| Formula | Symmetry | System | Method | Remark | Work function [eV] | experimental value |
|---|---|---|---|---|---|---|
| W2Ga5 | No. 127 | (100) facet, film thickness 13.6 Å | PBEsol | - | 4.67 | - |
| HfSSe | - | neutral Se vacancy (site 1 of 3) in a sheet, supercell size: 27 atoms | PBE | doubtful | 4.97 | - |
| ScAu2 | - | (001) slab, around 13 angstroms thick, outermost gold swapped out for lithium | PBE | - | 3.05 | - |
| pyrite-type PtSb2 | Pa-3 | (111) surface, 11.2 Å film | LDA | doubtful: the cells may differ in a second way, such as a distortion that only some of them made, so their differences needn't come from the stated change | 4.70 | - |
| carborundum | No. 194 | (11-20) facet, film thickness 8.6 Å | PBE | - | 5.37 | SiC (hexagonal (listed as wurtzite), P63mc): work function = 4.4 eV |
| VPtSi | - | (110) slab, approximately 8 Å thick, indexed in the ordered unit cell, with Nb on the outermost Si sites | vdW-DF-C09 | - | 3.99 | - |
| NbIrSi | No. 62 | (001) facet, film thickness 3.6 Å | r²SCAN | - | 4.23 | - |
| NaYAgIn | No. 99 | (110) facet, film thickness 5.1 Å | PBE | - | 3.11 | - |
| Li2Sn5 | No. 127 | (100) facet, film thickness 10.2 Å | PBEsol | - | 3.91 | - |
| Si2C | Fd-3m | (001) surface, 4.0 Å film | r²SCAN | - | 4.21 | - |
| zinc-blende HfC | F-43m | (110) surface, 5.4 Å film | PBE | - | 3.39 | HfC (Fm-3m): work function = 3.4 eV |
| LuPd3 | No. 221 | (111) facet, film thickness 9.3 Å | PBEsol | - | 4.34 | - |
| VNbO4 | No. 119 | (100) facet, film thickness 5.8 Å | RPBE | - | 3.80 | - |
| nickel monosilicide | - | (001) slab, around 9 angstroms thick, outermost nickel swapped out for palladium | PBEsol | - | 4.74 | - |
| TiPtSi2 | - | (010) slab, approximately 11 Å thick, indexed in the ordered unit cell, with Ge on the outermost Si sites | PBE | - | 3.90 | - |
| HfSTe | No. 156 | free-standing 2D crystal, number of layers: 2 | PBE+D3(BJ) | doubtful | 4.64 | - |
| ZrTa2Ga9 | C2/m | (100) surface, 13.8 Å film | LDA | - | 4.32 | - |
| AuCu3Sn4 | No. 164 | (10-10) facet, film thickness 3.7 Å | PBE | - | 4.31 | - |
| NbWSi4 | C2/m | (100) surface, 4.0 Å film | PBEsol | - | 4.41 | - |
| MoRuNi | No. 12 | (001) facet, film thickness 6.0 Å | r²SCAN | - | 4.91 | - |
| LiIr | No. 187 | (11-20) facet, film thickness 7.9 Å | RPBE | - | 3.39 | - |
| LiTa2S4 | - | free-standing 2D crystal | PBEsol | doubtful | 5.84 | - |
| RhCo | No. 166 | (10-10) facet, film thickness 5.3 Å | PBE | - | 4.62 | - |
| LaRhGe3 | No. 107 | (100) facet, film thickness 8.8 Å | MS2 | - | 4.11 | - |
| hexagonal close-packed elemental ruthenium | - | (10-10) facet, film thickness 9.3 Å | PBEsol | - | 4.87 | work function = 4.6 eV (single crystal, (10-10) face, recommended from several methods) |
| AsPTe3 | - | neutral Te-on-P antisite in a sheet, 30-atom cell | revPBE+D3(BJ) | - | 3.82 | - |
| PtNiSi2 | No. 26 | (010) facet, film thickness 11.7 Å | r2SCAN+rVV10+SOC | - | 4.80 | - |
| MoGeSi | No. 65 | (010) facet, film thickness 4.0 Å | PBEsol | - | 4.45 | - |
| tungsten(IV) telluride | - | In dopant on a W site in a sheet, doped with 8.33% indium | PBEsol | - | 4.67 | - |
| Ti2WSe3Te3 | - | free-standing 2D crystal | r²SCAN | doubtful | 5.04 | - |
| CoFe | - | (110) slab, around 8 angstroms thick, outermost iron swapped out for titanium | PBEsol | - | 4.34 | - |
| rutile VO2 | P42/mnm | (100) surface, 4.6 Å film | PBE | doubtful | 5.13 | VO2 (P21/c): work function = 4.81 eV |